DFT results

- H-capped silicon (100)-(2×1) surface, one H on each atom of the dimers, reaction Si-H* + Hf(MeCp)2Me(OMe) → Si-Me* + HfH(MeCp)2(OMe) (Hf(MeCp)2Me(OMe) = methoxo(methyl)bis(methylcyclopentadienyl)hafnium), cell footprint 1.18 nm²: optB88-vdW//r2SCAN+rVV10 (remark: r2SCAN+rVV10 missed its lab check on barriers) activation energy E<sub>a</sub> referenced to the adsorbed state 1.46 eV, ΔE<sub>TS</sub> (vs. separated reactants) 0.55 eV
- amorphous SiO<sub>2</sub> film surface with an areal OH density of 4.1/nm², reaction O-H* + TaCl5 → O-TaCl4* + HCl, cell footprint 1.45 nm²: rev-vdW-DF2//r2SCAN+rVV10 (remark: r2SCAN+rVV10 missed its lab check on barriers; a lower path may exist; one patch of a glass that a learned potential made; the saddle may be that of another motion; the slab has a lower form) activation energy E<sub>a</sub> referenced to the adsorbed state 0.72 eV, ΔE<sub>TS</sub> (vs. separated reactants) -0.28 eV